Calculations on interstitial C paired with interstitial H in copper (Fm3̄m) (3.63 Å pair in a 108-site cell, first shells of 6 Cu for C and 6 Cu for H, 1 host atom common to both) with r2SCAN meta-GGA yield a change in the relaxation volume on pairing of 0.1 Å³, a largest displacement of a host atom of 0.15 Å, a Bader charge of C of -0.94 e, a shortest C-Cu distance of 1.89 Å, a Bader charge of H of -0.28 e and a shortest H-Cu distance of 1.73 Å.